O vacancy with 2 added H atoms near the amorphous Al₂O₃/amorphous SiO₂ interface, 2.6 Å into the amorphous Al2O3 from interface 1 by HSE06 hybrid DFT (remark: one site in one model; the passivant doesn't stay bonded at the defect; this method missed its lab check) → isotropic Al-27 hyperfine coupling of the atom with the most spin (charge state +3) 1246.4 MHz